r²SCAN ΔSCF on r²SCAN+rVV10 geometries run on dried amorphous SiO2, with strained, exposed Si and 1.4 free OH per nm², C atom (bonded to 2 H, N and C; one of 4 alike) of intact adsorbed SiH2(NEt2)2, coverage 0.69 per nm² (remark: not checked against measurements; one small patch, and a learned potential made the glass; the surface is metastable, as it has a lower form; at best metastable, as a reacted form is lower) finished: core-level C 1s binding-energy shift relative to C bonded to 2 H, N and C in gaseous SiH2(NEt2)2 = 0.93 eV, initial-state part of the C 1s shift (relative to C bonded to 2 H, N and C in gaseous SiH2(NEt2)2) = 1.52 eV, final-state (screening) part of the C 1s shift (relative to C bonded to 2 H, N and C in gaseous SiH2(NEt2)2) = -0.59 eV
HSE06 ΔSCF on r²SCAN+rVV10 geometries run on pristine am-Al2O3 surface, C atom (in C2H6In; bonded to 3 H and In; one of 2 alike) of reacted InMe3 (split into C2H6In (on O) and CH3 (on Al)), 0.90 nm⁻² coverage (remark: not checked against measurements; one small patch, and a learned potential made the glass; other products may be lower) finished: ΔEB(C 1s) relative to gas-phase TMIn (C bound to 3 H and In) = 0.04 eV
PBEsol ΔSCF on r²SCAN+rVV10 geometries run on hydroxylated m-HfO2(-111) with terminal and bridging OH coverages of 2.3 and 2.3 nm⁻², C atom (bonded to O and S, and to O of the surface) of intact adsorbed COS, 0.76 nm⁻² coverage (remark: not checked against measurements; at best metastable, as a reacted form is lower; less sure, as electrons probably drifted into a level that the hole pulls down) finished: C 1s BE shift (ref. C bound to O and S in COS gas) = -1.58 eV
RPBE ΔSCF on r²SCAN+rVV10 geometries run on Ru(0001)-p(2×2)-O (θ = 1/4, hcp sites), C atom (in C9H15Pt; bonded to H, 2 C and Pt; one of 4 alike) of the adsorbed product of the step Pt(MeCp)Me3 → C9H15Pt* + H* (Pt(MeCp)Me3 dissociates at a C-H bond of the ring's methyl), 0.99 nm⁻² coverage (remark: not checked against measurements; the product may have lower forms) finished: core-level C 1s binding-energy shift (relative to C bonded to H, 2 C and Pt in gaseous Pt(MeCp)Me3, C-C 1.43 Å, C-Pt 2.33 Å, after adding the adsorbate-free surface's work function) = -0.34 eV